Simulation summary

Q: What does r2SCAN meta-GGA give for ZrTiAuIn (P4mm)?
A: The Zr 4d partial density of states at the Fermi level per eV per Zr atom is 1.23, the Ti 3d partial density of states at the Fermi level per eV per Ti atom is 1.15, the Au 5d partial density of states at the Fermi level per eV per Au atom is 0.13, the In 5s partial density of states at the Fermi level per eV per In atom is 0.021 and the In 5p partial density of states at the Fermi level per eV per In atom is 0.19.

Q: What does r2SCAN meta-GGA give for ScNiPtSn (F-43m)?
A: The formation energy per atom is -0.73 eV atom⁻¹.